First-principles data

formula & symmetry & theory & result \\
\hline
HfZrCuGe4 & Cmcm & r2SCAN & Hf 5d contribution to N(EF) in states per eV per Hf atom 0.33; Zr 4d contribution to N(EF) in states per eV per Zr atom 0.59; Cu 3d contribution to N(EF) in states per eV per Cu atom 0.11; Ge 4s contribution to N(EF) in states per eV per Ge atom 0.016; Ge 4p contribution to N(EF) in states per eV per Ge atom 0.17 \\
La2PtCu5 & Cmcm & r2SCAN & La 5d contribution to N(EF) in states per eV per La atom 0.87; La 4f contribution to N(EF) in states per eV per La atom 0.10; Pt 5d contribution to N(EF) in states per eV per Pt atom 0.16; Cu 3d contribution to N(EF) in states per eV per Cu atom 0.080 \\
ZrFe3Co3Ga6 & P-1 & r2SCAN & Zr 4d contribution to N(EF) in states per eV per Zr atom 0.93; Fe 3d contribution to N(EF) in states per eV per Fe atom 0.71; Co 3d contribution to N(EF) in states per eV per Co atom 0.65; Ga 4s contribution to N(EF) in states per eV per Ga atom 0.035; Ga 4p contribution to N(EF) in states per eV per Ga atom 0.25 \\
Ba3Pd2In9 & Immm & r2SCAN & Ba 5d contribution to N(EF) in states per eV per Ba atom 0.51; Pd 4d contribution to N(EF) in states per eV per Pd atom 0.21; In 5s contribution to N(EF) in states per eV per In atom 0.051; In 5p contribution to N(EF) in states per eV per In atom 0.35 \\
CaCu2Au10 & Fmmm & r2SCAN & Ca 3d contribution to N(EF) in states per eV per Ca atom 0.20; Cu 3d contribution to N(EF) in states per eV per Cu atom 0.11; Au 5d contribution to N(EF) in states per eV per Au atom 0.077 \\
VNi2Pt2 & C2/c & r2SCAN & V 3d contribution to N(EF) in states per eV per V atom 1.30; Ni 3d contribution to N(EF) in states per eV per Ni atom 1.04; Pt 5d contribution to N(EF) in states per eV per Pt atom 0.54 \\
Ti4InGe7 & I-4m2 & r2SCAN & Ti 3d contribution to N(EF) in states per eV per Ti atom 0.58; In 5s contribution to N(EF) in states per eV per In atom 0.007; In 5p contribution to N(EF) in states per eV per In atom 0.063; Ge 4s contribution to N(EF) in states per eV per Ge atom 0.007; Ge 4p contribution to N(EF) in states per eV per Ge atom 0.077 \\
Fe2ZrGe & Fm-3m & r2SCAN & Fe 3d contribution to N(EF) in states per eV per Fe atom 1.12; Zr 4d contribution to N(EF) in states per eV per Zr atom 0.23; Ge 4s contribution to N(EF) in states per eV per Ge atom 0.012; Ge 4p contribution to N(EF) in states per eV per Ge atom 0.11 \\
YbThGe2O7 & C2 & r2SCAN & O 2p contribution to N(EF) in states per eV per O atom 0.003 \\
Ca12Cu6In & Im-3 & r2SCAN & Ca 3d contribution to N(EF) in states per eV per Ca atom 0.61; Cu 3d contribution to N(EF) in states per eV per Cu atom 0.051; In 5s contribution to N(EF) in states per eV per In atom 0.006; In 5p contribution to N(EF) in states per eV per In atom 1.17 \\
Sc3Rh2Ga & P4/mmm & r2SCAN & Sc 3d contribution to N(EF) in states per eV per Sc atom 0.35; Rh 4d contribution to N(EF) in states per eV per Rh atom 0.36; Ga 4s contribution to N(EF) in states per eV per Ga atom 0.037; Ga 4p contribution to N(EF) in states per eV per Ga atom 0.27 \\
Ba5Mg19Si12 & P-62m & r2SCAN & Ba 5d contribution to N(EF) in states per eV per Ba atom 0.058; Si 3p contribution to N(EF) in states per eV per Si atom 0.046 \\
VTe4 & P4/nbm & r2SCAN+rVV10 & V 3d contribution to N(EF) in states per eV per V atom 0.36; Te 5s contribution to N(EF) in states per eV per Te atom 0.006; Te 5p contribution to N(EF) in states per eV per Te atom 0.14 \\
Zr2BiTe & P2_1/c & r2SCAN+rVV10 & Zr 4d contribution to N(EF) in states per eV per Zr atom 1.02; Bi 6s contribution to N(EF) in states per eV per Bi atom 0.008; Bi 6p contribution to N(EF) in states per eV per Bi atom 0.18; Te 5s contribution to N(EF) in states per eV per Te atom 0.007; Te 5p contribution to N(EF) in states per eV per Te atom 0.085 \\
Ti2CrCu & P4/mmm & r2SCAN & Ti 3d contribution to N(EF) in states per eV per Ti atom 0.93; Cr 3d contribution to N(EF) in states per eV per Cr atom 0.77; Cu 3d contribution to N(EF) in states per eV per Cu atom 0.18 \\
ScZrTi & Cmcm & r2SCAN & Sc 3d contribution to N(EF) in states per eV per Sc atom 0.94; Zr 4d contribution to N(EF) in states per eV per Zr atom 0.76; Ti 3d contribution to N(EF) in states per eV per Ti atom 0.91 \\
WMn3Pd12 & P4/mmm & r2SCAN & W 5d contribution to N(EF) in states per eV per W atom 0.98; Mn 3d contribution to N(EF) in states per eV per Mn atom 0.17; Pd 4d contribution to N(EF) in states per eV per Pd atom 0.46 \\
Ta2Nb3 & Fmmm & r2SCAN & Ta 5d contribution to N(EF) in states per eV per Ta atom 1.11; Nb 4d contribution to N(EF) in states per eV per Nb atom 1.16 \\
Sc4Zn3Si & R-3m & r2SCAN & Sc 3d contribution to N(EF) in states per eV per Sc atom 1.08; Zn 3d contribution to N(EF) in states per eV per Zn atom 0.019; Si 3p contribution to N(EF) in states per eV per Si atom 0.055 \\
HfMoN & P4/nmm & r2SCAN & Hf 5d contribution to N(EF) in states per eV per Hf atom 0.34; Mo 4d contribution to N(EF) in states per eV per Mo atom 0.54; N 2p contribution to N(EF) in states per eV per N atom 0.089 \\
AgRh2Te4 & Fd-3m & r2SCAN+rVV10 & Ag 4d contribution to N(EF) in states per eV per Ag atom 0.11; Rh 4d contribution to N(EF) in states per eV per Rh atom 0.30; Te 5s contribution to N(EF) in states per eV per Te atom 0.004; Te 5p contribution to N(EF) in states per eV per Te atom 0.51 \\
TaNbSn4 & I4/mcm & r2SCAN & Ta 5d contribution to N(EF) in states per eV per Ta atom 0.90; Nb 4d contribution to N(EF) in states per eV per Nb atom 0.60; Sn 5s contribution to N(EF) in states per eV per Sn atom 0.025; Sn 5p contribution to N(EF) in states per eV per Sn atom 0.22 \\
Ba12Pd5O2 & C2/m & r2SCAN & Ba 5d contribution to N(EF) in states per eV per Ba atom 0.42; Pd 4d contribution to N(EF) in states per eV per Pd atom 0.042; O 2p contribution to N(EF) in states per eV per O atom 0.056 \\
La2MnRu2 & Immm & r2SCAN & La 5d contribution to N(EF) in states per eV per La atom 0.41; La 4f contribution to N(EF) in states per eV per La atom 0.050; Mn 3d contribution to N(EF) in states per eV per Mn atom 0.30; Ru 4d contribution to N(EF) in states per eV per Ru atom 0.57 \\